According to PET-OMat-S+D3(BJ) (machine-learned potential), MoReSe5TeV (No. 8) (+5.4% shear deformation between [010] and [100]) has a strain energy of 5.359 meV/atom and a shearing stress of 1.548 GPa.